First-principles data

At the optB88-vdW//rev-vdW-DF2 level, the reaction Ru(dmpd)2* + O* → Ru(CH3C(CH)CHC(CH2)CH3)(dmpd)* + OH* on Ru(0001) (dmpd: 2,4-dimethylpentadienyl) (remark: the same calculation in rev-vdW-DF2 missed its lab check; a lower path, on which other bonds change too, may exist) shows an E_act vs. separately adsorbed reactants of 1.23 eV.